Computed values

According to DFT (PBEsol), orthorhombic Ge$_2$Hf$_2$MoTa in Pmc2$_1$, orthorhombic has a volume of 17.3 A^3/atom.
At the r2SCAN meta-GGA level, the (100) orthorhombic K$_2$PdS$_2$ surface in Immm, orthorhombic (5.4-Å-thick slab) shows a surface energy of 0.93 J/m^2.
At the MACE-MPA-0 (machine-learned potential) level, the (100) monoclinic NiPt$_2$Y$_3$ surface in P2$_1$/m, monoclinic (10.9-Å-thick slab) shows a surface energy of 0.91 J/m^2.
According to r2SCAN meta-GGA, a neutral H interstitial in tetragonal Co$_2$FeNPt in P4/mmm, tetragonal (30-atom simulation cell) has a maximum host-atom displacement Δr$_{max}$ of 0.022 Å.
At the r2SCAN meta-GGA level, triclinic As$_2$Ba$_2$MnNNi in P1, triclinic (remark: doubtful) shows a net magnetization of 0.29 Bohr magnetons per atom.
According to HSE06 hybrid DFT, a Si-on-Ge substitution in tetragonal AlCoGe in P4/nmm, tetragonal (substituted fraction x = 1/8) has a density of electronic states g(E) within roughly 0.4 eV on either side of the Fermi level of 0.255 states/eV per atom, a degree of spin polarisation around E$_F$ of 6.41 %, a total spin moment m$_s$ of the cell of 5.503 μB and a largest atomic spin magnetic moment of 0.896 μB.
According to HSE06 hybrid DFT, a neutral Ru-on-Co antisite (next to 4 Co, 4 Ru and 4 Ta) in Ta2Ru3Co3 in P4mm (32-atom cell, from the pure elements) (remark: doubtful: it includes the strain energy of another functional's geometry) has an energy of formation of -0.53 eV.
At the r2SCAN meta-GGA level, a neutral In antisite on the Ga site in monoclinic Ga$_2$In$_2$O$_8$Sn in C2/m, monoclinic (39-atom simulation cell) shows an average outward relaxation of the first-neighbor shell around the defect of 0.131 Å and a maximum host-atom displacement Δr$_{max}$ of 0.223 Å.
According to DFT (PBEsol), Al substituting for Si in Co3Si2 in P-3m1 (1 in 12) has a ΔE$_{sub}$ of 1.09 eV.
At the HSE06 hybrid DFT level, a N-on-O substitution in tetragonal Cs$_3$O$_4$Pt in I4/mmm, tetragonal (substituted fraction x = 1/16) (remark: doubtful: the cells may differ in a second way, such as a distortion that only some of them made, so their differences needn't come from the stated change) shows a ΔE$_{sub}$ of 2.62 eV.
At the r2SCAN meta-GGA level, KAu2PSe4 in I222 shows a unit cell dimension a of 6.448 Å, a lattice parameter b of 8.283 Å and a length of lattice vector c of 8.544 Å.
According to r2SCAN meta-GGA, Mg substituting for Ti in ZrTiMoCu in F-43m (1 in 8) has a density of electronic states g(E) within roughly 0.4 eV on either side of the Fermi level of 0.695 states/eV per atom.